DFT results

Formula; Space group; Case; Functional; Work function Φ [eV]
SnAgPd4; -; slab model of the (100) surface, film thickness ~8 Å, plane indexed on the ordered lattice, Ni replacing the outermost Pd atoms; DFT-PBEsol; 4.47
Ta2Ru3; I4/mmm; (110) surface, 4.5 Å film; rMS-RPBEl; 4.30